Crystal	Case	Method	Remark	Closest bonding distance of adsorbate F to surface Co [angstrom]	Largest adsorption-induced change in Si-F bond length [angstrom]
SiMe3F adsorbed on bare Co(0001)	molecular adsorbate, areal density 1.19 nm⁻²	r2SCAN+rVV10	at best metastable, as a reacted form is lower in r2SCAN+rVV10	2.31	0.029